{"formula": "Al3In2GaN2As4", "sg": "Cm, no. 8", "xc": "vdW-DF", "remark": "doubtful: it includes the strain energy of another functional's geometry", "energy of mixing from In5GaN2As4 and Al5GaN2As4 in the Cm structure [meV/atom]": 61.75}
{"formula": "Al2In3GaN2As4", "sg": "Cm, no. 8", "xc": "r2SCAN", "remark": "doubtful: the cell and its end members may not have kept one structure", "energy of mixing from In5GaN2As4 and Al5GaN2As4 in the Cm structure [meV/atom]": 87.74}